Computed values

the product complex of the gas-phase reaction Hf(MeCp)2(CH3)2 + SiH(NH2)3 → HfH(MeCp)2(CH3) + Si(CH3)(NH2)3 (singlet; second reactant: a molecular model of a hydride on nitride; surface modeled: silicon nitride) was studied in r2SCAN-D4//ωB97X-D3(BJ) (remark: not checked against measurements), where its enthalpy relative to the separated reactants at 298 K equals -50.9 kJ mol⁻¹. Within PW6B95-D3(BJ)//ωB97X-D3(BJ), the post-reaction complex of the gas-phase protolysis HfF4 + HBr → HfBrF3 + HF (in the singlet electronic state) (remark: not checked against measurements) is found to have an enthalpy relative to the separated reactants at 298 K of -12.7 kJ mol⁻¹. the WO(NH2)Cl3···NH3 precursor complex on the gas-phase protolysis pathway to WO(NH2)2Cl2 + HCl (in the singlet electronic state) was studied in PBE0-D3(BJ)//ωB97X-D3(BJ) (remark: not checked against measurements), where its enthalpy relative to the separated reactants at 298 K equals -97.8 kJ mol⁻¹. the post-reaction complex of the ligand exchange WO2Cl2 + Ga(CH3)3 → WO2(CH3)Cl + Ga(CH3)2Cl in the gas phase (in the singlet electronic state) was studied in PW6B95-D3(BJ)//ωB97X-D3(BJ) (remark: not checked against measurements), where its enthalpy relative to the separated reactants at 298 K equals -117.4 kJ mol⁻¹.